Computed values

compound	system	method	remark	result
saddle point for the gas-phase AlCl3 + SiH2I2 → AlCl2I + SiH2ClI ligand-exchange reaction	singlet PES	ωB97X-D3(BJ)	-	magnitude of the imaginary vibrational frequency 127 cm^-1; sum of Hirshfeld charges on the atoms of the first reactant -0.11 e
TS(RhCl(CO)2 + Si2H6 → Rh(SiH3)2Cl(CO)2, gas-phase oxidative addition)	singlet PES	ωB97X-D3(BJ)	-	magnitude of the imaginary vibrational frequency 222 cm^-1; length of the additional Rh-H bond between the two reactants 1.94 Å; Rh-H Mayer bond order (extra bond between the reactants) 0.24; sum of Hirshfeld charges on the atoms of the first reactant -0.01 e
transition state of the gas-phase ligand exchange Pt(MeCp)(CH3)3 + AlI3 → Pt(MeCp)(CH3)2I + Al(CH3)I2	singlet PES	ωB97X-D3(BJ)	-	magnitude of the imaginary vibrational frequency 132 cm^-1; sum of Hirshfeld charges on the atoms of the first reactant 0.45 e
transition state of the gas-phase reaction MoO2Br2 + C6H5OH → MoO(OC6H5)(OH)Br2	singlet path; second reactant: a molecular model of a phenolic hydroxyl; surface modeled: an oxidised carbon mask, or a resist	ωB97X-D3(BJ)	-	magnitude of the imaginary vibrational frequency 1384 cm^-1; sum of Hirshfeld charges on the atoms of the first reactant 0.01 e
the transition state of the gas-phase oxidative addition Rh(acac) + HCl → RhH(acac)Cl	triplet path; acac: acetylacetonate	ωB97X-D3(BJ)	-	magnitude of the imaginary vibrational frequency 491 cm^-1; sum of Hirshfeld charges on the atoms of the first reactant 0.11 e; N_α − N_β on the first reactant fragment 1.97
the transition state of the gas-phase protolysis MoF5 + HI → MoF4I + HF	doublet path	ωB97X-D3(BJ)	-	magnitude of the imaginary vibrational frequency 810 cm^-1; sum of Hirshfeld charges on the atoms of the first reactant -0.10 e; N_α − N_β on the first reactant fragment 0.98
transition state of the gas-phase abstraction Ni(dmap)2 + H → Ni(CH3N(CH3)CH2CH(CH2)O)(dmap) + H2	doublet path; dmap: 1-dimethylamino-2-propoxide	ωB97X-D3(BJ)	spin-contaminated	magnitude of the imaginary vibrational frequency 1288 cm^-1; sum of Hirshfeld charges on the atoms of the first reactant 0.05 e; N_α − N_β on the first reactant fragment 0.62
the transition state of the gas-phase oxidative addition Pt(CH3)2(CO) + HCl → PtH(CH3)2Cl(CO)	singlet path	ωB97X-D3(BJ)	-	magnitude of the imaginary vibrational frequency 672 cm^-1; sum of Hirshfeld charges on the atoms of the first reactant 0.18 e
the transition state of the gas-phase reaction CH3CH2OH + Si(OCH3)(OSiH3)3 → CH3OH + Si(OSiH3)3(OCH2CH3)	singlet path; second reactant: a molecular model of a methoxy group; surface modeled: silica	ωB97X-D3(BJ)	-	magnitude of the imaginary vibrational frequency 843 cm^-1; sum of Hirshfeld charges on the atoms of the first reactant 0.22 e
transition state of the gas-phase abstraction Ir(EtCp)(cod) + CH3 → Ir(cyclo[CH2CH2CHCHCH2CHCHCH])(EtCp) + CH4	doublet path; cod: 1,5-cyclooctadiene	ωB97X-D3(BJ)	-	magnitude of the imaginary vibrational frequency 1598 cm^-1; sum of Hirshfeld charges on the atoms of the first reactant 0.04 e; N_α − N_β on the first reactant fragment 0.46
transition state of the gas-phase reaction Si(CH3)2(N(CH3)2)2 + HOSiH2OSiH2OH → Si(CH3)2(N(CH3)2)(OSiH2OSiH2OH) + HN(CH3)2	singlet path; second reactant: a molecular model of a pair of neighbouring silanols; surface modeled: silica	ωB97X-D3(BJ)	-	magnitude of the imaginary vibrational frequency 114 cm^-1; sum of Hirshfeld charges on the atoms of the first reactant 0.38 e
TS(Mo(C6H6)(CO)2 + NH3 → MoH(C6H6)(NH2)(CO)2, gas-phase oxidative addition)	singlet PES	ωB97X-D3(BJ)	-	magnitude of the imaginary vibrational frequency 968 cm^-1; length of the additional C-H bond between the two reactants 1.77 Å; C-H Mayer bond order (extra bond between the reactants) 0.17; sum of Hirshfeld charges on the atoms of the first reactant 0.17 e
transition state of the gas-phase oxidative addition Pt(CH3)2(cod) + CH4 → PtH(CH3)3(cod)	singlet path; cod: 1,5-cyclooctadiene	ωB97X-D3(BJ)	-	magnitude of the imaginary vibrational frequency 938 cm^-1; sum of Hirshfeld charges on the atoms of the first reactant 0.05 e
transition state of the gas-phase reaction Zr(N(CH3)2)4 + cyclo[OSiH2OSiH2] → Zr(OSiH2OSiH2N(CH3)2)(N(CH3)2)3	singlet path, step 2 of 2; second reactant: a molecular model of a siloxane ring of two Si; surface modeled: silica	ωB97X-D3(BJ)	-	magnitude of the imaginary vibrational frequency 91 cm^-1; sum of Hirshfeld charges on the atoms of the first reactant 0.20 e
TS(Ru(CO)3 + CH3OH → RuH(CH3O)(CO)3, gas-phase oxidative addition)	singlet PES	ωB97X-D3(BJ)	-	magnitude of the imaginary vibrational frequency 1286 cm^-1; sum of Hirshfeld charges on the atoms of the first reactant 0.16 e
the transition state of the gas-phase abstraction Ir(acac)(CO)2 + Cl → Ir(CH3C(O)CHC(CH2)O)(CO)2 + HCl	doublet path; acac: acetylacetonate	ωB97X-D3(BJ)	-	magnitude of the imaginary vibrational frequency 1136 cm^-1; length of the additional C-Cl bond between the two reactants 2.83 Å; C-Cl Mayer bond order (extra bond between the reactants) 0.13; sum of Hirshfeld charges on the atoms of the first reactant 0.18 e; N_α − N_β on the first reactant fragment 0.57
saddle point for the gas-phase TiBr4 + Al(C2H5)3 → Ti(C2H5)Br3 + Al(C2H5)2Br ligand-exchange reaction	2-step reaction in the singlet state, step 1	ωB97X-D3(BJ)	-	magnitude of the imaginary vibrational frequency 65 cm^-1; sum of Hirshfeld charges on the atoms of the first reactant 0.21 e
transition state of the gas-phase ligand exchange Si(CH3)3(N(CH3)2) + BH3 → SiH(CH3)2(N(CH3)2) + BH2CH3	singlet PES	ωB97X-D3(BJ)	-	magnitude of the imaginary vibrational frequency 217 cm^-1; length of the additional Si-B bond between the two reactants 2.46 Å; Si-B Mayer bond order (extra bond between the reactants) 0.20; sum of Hirshfeld charges on the atoms of the first reactant 0.24 e
transition state of the gas-phase silylation Pt(CH3)2(cod) + Si2H6 → Pt(SiH3)(CH3)(cod) + SiH3CH3	singlet path, step 1 of 2; cod: 1,5-cyclooctadiene	ωB97X-D3(BJ)	-	magnitude of the imaginary vibrational frequency 171 cm^-1; length of the additional Pt-Si bond between the two reactants 2.87 Å; Pt-Si Mayer bond order (extra bond between the reactants) 0.20; sum of Hirshfeld charges on the atoms of the first reactant 0.15 e
the transition state of the gas-phase ligand exchange SiH3N(CH3)2 + Al(C2H5)3 → SiH3CH2CH3 + Al(N(CH3)2)(C2H5)2	singlet path	ωB97X-D3(BJ)	-	magnitude of the imaginary vibrational frequency 260 cm^-1; length of the additional Si-Al bond between the two reactants 2.77 Å; Si-Al Mayer bond order (extra bond between the reactants) 0.18; sum of Hirshfeld charges on the atoms of the first reactant -0.03 e
transition-state structure for vapor-phase formation of Si(CH3)4 and SiCl(OSiH3)3 from SiCl(CH3)3 and Si(CH3)(OSiH3)3	singlet path, step 1 of 2; second reactant: a molecular model of a methyl; surface modeled: a low-k organosilicate	ωB97X-D3(BJ)	another of the model's groups binds in the highest saddle, which may lie too low	magnitude of the imaginary vibrational frequency 184 cm^-1; length of the additional Si-H bond between the two reactants 1.88 Å; Si-H Mayer bond order (extra bond between the reactants) 0.19; length of the additional Cl-H bond between the two reactants 2.02 Å; Cl-H Mayer bond order (extra bond between the reactants) 0.17; sum of Hirshfeld charges on the atoms of the first reactant -0.01 e
transition state of the gas-phase reaction Hf(CH3)2Cp2 + Si(NH2)4 → Hf(CH3)(NH2)Cp2 + Si(CH3)(NH2)3	singlet path; second reactant: a molecular model of an amino group; surface modeled: silicon nitride	ωB97X-D3(BJ)	another of the model's groups binds in the highest saddle, which may lie too low	magnitude of the imaginary vibrational frequency 194 cm^-1; length of the additional Hf-N bond between the two reactants 2.66 Å; Hf-N Mayer bond order (extra bond between the reactants) 0.30; length of the additional Hf-Si bond between the two reactants 3.05 Å; Hf-Si Mayer bond order (extra bond between the reactants) 0.15; sum of Hirshfeld charges on the atoms of the first reactant -0.17 e
transition-state structure for vapor-phase formation of W(NH2)Cl4 and SiCl(NH2)3 from WCl5 and Si(NH2)4	doublet path; second reactant: a molecular model of an amino group; surface modeled: silicon nitride	ωB97X-D3(BJ)	another of the model's groups binds in the highest saddle, which may lie too low	magnitude of the imaginary vibrational frequency 118 cm^-1; length of the additional W-N bond between the two reactants 2.20 Å; W-N Mayer bond order (extra bond between the reactants) 0.62; sum of Hirshfeld charges on the atoms of the first reactant -0.30 e; N_α − N_β on the first reactant fragment 0.97
transition state for the insertion reaction SiCl(CH3)3 + SiH2 → CH3SiH2SiCl(CH3)CH3 in the gas phase	singlet PES	ωB97X-D3(BJ)	-	magnitude of the imaginary vibrational frequency 315 cm^-1; sum of Hirshfeld charges on the atoms of the first reactant 0.01 e
transition state of the gas-phase oxidative addition CuCp + Si2H6 → Cu(SiH3)2Cp	singlet PES	ωB97X-D3(BJ)	-	magnitude of the imaginary vibrational frequency 251 cm^-1; length of the additional Cu-H bond between the two reactants 1.94 Å; Cu-H Mayer bond order (extra bond between the reactants) 0.19; sum of Hirshfeld charges on the atoms of the first reactant 0.03 e
transition state of the gas-phase ligand exchange CoCp2 + AlCl3 → CoCpCl + AlCpCl2	doublet path, step 2 of 2	ωB97X-D3(BJ)	spin-contaminated	magnitude of the imaginary vibrational frequency 78 cm^-1; length of the additional Co-Cl bond between the two reactants 2.51 Å; Co-Cl Mayer bond order (extra bond between the reactants) 0.35; sum of Hirshfeld charges on the atoms of the first reactant 0.12 e; N_α − N_β on the first reactant fragment 0.96
saddle point for the gas-phase GeCl2 + H → GeCl + HCl abstraction reaction	doublet PES	ωB97X-D3(BJ)	-	magnitude of the imaginary vibrational frequency 640 cm^-1; length of the additional Ge-H bond between the two reactants 1.81 Å; Ge-H Mayer bond order (extra bond between the reactants) 0.49; sum of Hirshfeld charges on the atoms of the first reactant -0.05 e; N_α − N_β on the first reactant fragment 0.83
saddle point for the gas-phase SiCl(CH3)3 + Si2H6 → SiHCl(CH3)2 + CH3SiH2SiH3 ligand-exchange reaction	singlet PES	ωB97X-D3(BJ)	-	magnitude of the imaginary vibrational frequency 327 cm^-1; interatomic distance of the additional Si···Si contact between the reactants 2.62 Å; Mayer bond order (MBO) of the additional Si···Si interaction between the reactants 0.31; sum of Hirshfeld charges on the atoms of the first reactant 0.05 e
saddle point for the gas-phase SiH2I2 + Zn(C2H5)2 → SiHI2CH2CH3 + ZnH(C2H5) ligand-exchange reaction	singlet PES	ωB97X-D3(BJ)	-	magnitude of the imaginary vibrational frequency 130 cm^-1; length of the additional Si-Zn bond between the two reactants 2.46 Å; Si-Zn Mayer bond order (extra bond between the reactants) 0.35; sum of Hirshfeld charges on the atoms of the first reactant -0.24 e
transition state of the gas-phase silylation ScCp3 + SiH4 → Sc(SiH3)Cp2 + CpH	singlet PES	ωB97X-D3(BJ)	-	magnitude of the imaginary vibrational frequency 1149 cm^-1; length of the additional Sc-H bond between the two reactants 1.96 Å; Sc-H Mayer bond order (extra bond between the reactants) 0.19; sum of Hirshfeld charges on the atoms of the first reactant 0.12 e
transition state of the gas-phase reaction Hf(CH3)2Cp2 + SiH3NHSiH3 → Hf(N(SiH3)2)(CH3)2Cp + CpH	singlet path; second reactant: a molecular model of an imide bridge; surface modeled: silicon nitride	ωB97X-D3(BJ)	-	magnitude of the imaginary vibrational frequency 1266 cm^-1; sum of Hirshfeld charges on the atoms of the first reactant 0.09 e
the transition state of the gas-phase ligand exchange CuCl + SiH2I2 → CuI + SiH2ClI	singlet path	ωB97X-D3(BJ)	-	magnitude of the imaginary vibrational frequency 85 cm^-1; length of the additional Cu-Si bond between the two reactants 2.36 Å; Cu-Si Mayer bond order (extra bond between the reactants) 0.51; sum of Hirshfeld charges on the atoms of the first reactant 0.11 e